Formula; Symmetry; System; Method; Remark; Result
aqueous cleavage of the Si-O bond of SiF2-O in the ring SiF2O(SiH2O) (a cluster model of strained SiO2) by F⁻; -; 3 extra explicit H2O, [etchant] = 1 M, associative pathway; B3LYP-D4/C-PCM; "this method missed its lab check; rough, as its top isn't a saddle"; free energy rise between the two structures that determine the ωB97M-V barrier (25 °C) 32.0 kJ mol⁻¹
C vacancy with added 4 H near the interface of SiO2 on the polar faces of 4H-SiC; -; 3.8 Å into the 4H-SiC from its (0001) silicon-face interface with SiO2 (interface 1); HISS; "one site in one model; the same calculation in HSE06 missed its lab check"; thermodynamic charge-state transition energy (+2/0) measured from the valence band top of 4H-SiC 0.88 eV
S on the Ru site at the coincidence interface between RuAl(110) and O-terminated α-quartz SiO2(0001); -; solute coverage 1 atom per 1.26 nm², 10:6 coincidence cell, 0° rotation, SiO2 strained 1.1% and -1%; r²SCAN; "not checked against measurements; an idealized interface, with no sites tried inside the SiO2; the partner has distorted; may not be fully relaxed; the host has moments that may be an artifact; the interface was relaxed in a higher electronic state"; E_seg at the most stable segregation site, relative to a substitutional site in bulk RuAl (negative if bound) -3.77 eV
amorphous Ga2O3; -; "O atom (bonded to 3 Ga; 3.87 Å from the defect) at interstitial H (charge -1; as H on metal; nearest metals Ga at 1.6 Å, Ga at 2.0 Å, Ga at 2.7 Å, Ga at 2.9 Å and Ga at 2.9 Å)"; r²SCAN; "not checked against measurements; a learned potential made the glass; usually not the lowest form at this charge; without the cell's charged background, about 0.2 eV higher per unit of positive charge; with the core hole its sign may differ"; "initial-state O 1s core-level binding energy shift relative to the O average in the defect-free film -0.47 eV; initial-state chemical shift of the O 1s XPS binding energy from the same atom's defect-free value -0.04 eV"
monoclinic HfO2(-111) fluorinated to 18.3 F atoms/nm²; -; "Cl atom (bonded to Ti; one of 3 alike) of intact adsorbed TiCl4, areal coverage of 0.76 per square nanometer"; HSE06 ΔSCF on r2SCAN+rVV10 geometries; "not checked against measurements; the surface is metastable, as it has a lower form; partly dissociated, with a bond stretched by over 18%; a bond of the surface opens"; Cl 2p3/2 binding energy shift relative to Cl bonded to Ti in gas-phase TiCl4 -1.05 eV
amorphous 2:1:1 indium-gallium-zinc oxide; -; "O atom (bonded to 2 In and 1 Ga; 2.02 Å from the defect) at two interstitial H from a split H2 (charge 0; as one H on metal and a hydroxyl; the metals nearest to either H are In at 1.7 Å, Zn at 2.5 Å, Ga at 2.6 Å, In at 2.6 Å and Ga at 3.0 Å)"; r²SCAN; "such values missed their lab check; a learned potential made the glass; the structure isn't a minimum in HSE06"; "¹⁷O C_Q 2.67 MHz; asymmetry ηQ of the quadrupole coupling tensor 0.50"
Ru; P63/mmc; adsorbed atomic S on the (0001) surface, unreconstructed, with the A step (close-packed, with a square microfacet), on the vicinal (01-19) surface with terraces 10.5 Å wide on average, between A and B steps in turn, one S per 8.1 Å of step, with S at the step, bonded to 2 Ru of the step's foot, 2 Ru of the step's edge and 1 Ru of the terrace; r2SCAN+rVV10 on rescaled PBEsol geometries; not checked against measurements; energy relative to the most stable terrace site -0.28 eV
a-Ga-Zn-O (cation ratio Ga:Zn = 1:5); -; "Zn atom (bonded to 4 O; 3.87 Å from the defect) at an O vacancy holding one H (charge +1; as H on metal; the missing O was bonded to 4 Zn; nearest metals Zn at 1.9 Å, Zn at 2.0 Å, Zn at 2.0 Å, Zn at 2.4 Å and Zn at 3.1 Å)"; r²SCAN; "not checked against measurements; a learned potential made the glass; without the cell's charged background, about 0.2 eV higher per unit of positive charge; with the core hole its sign may differ"; "initial-state Zn 1s core-level binding energy shift relative to the Zn average in the defect-free film -0.23 eV; initial-state chemical shift of the Zn 1s XPS binding energy from the same atom's defect-free value -0.14 eV"